{"formula": "K2NiF4-type Ba2ZrS4", "case": "V_Zr center, at the defect's most favorable μ limit", "xc": "r2SCAN+rVV10 with HSE06 band edges", "remark": "The perfect crystal gains by a distortion that a defect or a carrier set off in another calculation, so it is probably unstable at 0 K, and these numbers are for the undistorted form", "formation energy with Fermi level in mid gap [eV]": 1.23}
{"formula": "SrIn2O4", "sg": "Pnma", "xc": "r2SCAN with HSE06 band edges", "p type limit above valence band [eV]": 0.86, "n type limit below conduction band [eV]": -0.51}
{"formula": "GaAl3As4", "sg": "P-43m", "case": "As on Ga's site, in the growth that favours it most", "xc": "r2SCAN with HSE06 band edges", "formation energy with Fermi level in mid gap [eV]": 1.48}
{"formula": "Ba2Ni2ClF7", "sg": "P2_1/m", "case": "(100) surface plane, outermost layer 2 F, subsurface 2 F and Ba", "xc": "r2SCAN+U", "tensile surface stress averaged over directions [N/m]": 0.7}
{"formula": "hexagonal holmium hydroxide", "case": "(10-10) surface plane, outermost layer O, subsurface 2 H", "xc": "r2SCAN", "remark": "4f levels left out", "calculated gap at face [eV]": 4.37}
{"formula": "Tb2CoGa8", "sg": "P4/mmm", "case": "(001) surface plane, outermost layer TbGa, subsurface 2 Ga", "xc": "r2SCAN", "work function [eV]": 3.52}
{"formula": "Zn2TeSe", "sg": "I-42d", "case": "F_Se center", "xc": "HSE06", "transition level above valence band (+1/-1) [eV]": 1.57, "transition level below conduction band (+1/-1) [eV]": 0.71}
{"formula": "GaAs0.927N0.073", "sg": "F-43m", "case": "chemically disordered alloy", "xc": "HSE06", "calculated band gap [eV]": 0.85}
{"formula": "bismuth diselenide", "sg": "C2/m", "case": "V_Bi center, at the defect's most favorable μ limit", "xc": "r2SCAN+rVV10 with HSE06 band edges", "formation energy with Fermi level in mid gap [eV]": 0.73}
{"formula": "CaAu3Ga", "sg": "Pa-3", "xc": "r2SCAN", "nearest neighbours (Au–Ga) [Å]": 2.58, "nearest neighbours (Ca–Au) [Å]": 3.12}
{"formula": "Zn3Mn3O8", "sg": "C2/m", "case": "(11-1) surface plane, outermost layer half a layer of Zn, subsurface Mn2O4, from the bulk band edges", "xc": "r2SCAN", "electron affinity [eV]": 4.32}
{"formula": "La4Bi2S9", "sg": "Pnma", "case": "F on S's site, site 4c at 0.5 0.25 0.61, in the growth that favours it most", "xc": "r2SCAN+rVV10 with HSE06 band edges", "formation energy with Fermi level in mid gap [eV]": 0.76}
{"formula": "CrB-type HfAl", "sg": "Cmcm", "case": "(021) surface, ending in Al over Hf", "xc": "r2SCAN", "work function [eV]": 4.48}
{"formula": "MnZr(BO3)2", "sg": "R-3", "case": "(01-12) surface plane, outermost layer half a layer of O, subsurface half a layer of B2O2, half a layer of O and MnZr", "xc": "r2SCAN+U", "tensile surface stress averaged over directions [N/m]": 0.7}
{"formula": "Ba3ZnNb2O9", "sg": "P-3m1", "case": "neutral O vacancy, site 6i at 0.17 0.83 0.68, O-rich", "xc": "r2SCAN", "formation energy [eV]": 5.89}
{"formula": "Ti2InN MAX phase", "case": "N interstitial migration, path: the easiest", "xc": "r2SCAN on a learned potential's paths", "migration barrier [eV]": 1.13}